Hf1 Se10 Sn4 in P3̄m1, no. 164, -1.5% uniaxial deformation along [11̄00] by r²SCAN+D3(BJ) => cell volume per atom 26 Å³/atom
In4PAsSb2 in Aem2 by SCAN (remark: doubtful: it includes the strain energy of another functional's geometry) => energy difference ΔE with respect to the I4̄2m ordered configuration -15.17 meV atom⁻¹
Mo1 Pd1 in Pmma, no. 51, ε_biax = +1.5% in the (100) plane by EAM (force field) => cell volume per atom 17 Å³/atom
Al1 In5 P3 Sb3 in Amm2, no. 38, +2.4% uniaxial deformation along [010] by r²SCAN+rVV10 => calculated Eg 0.0 eV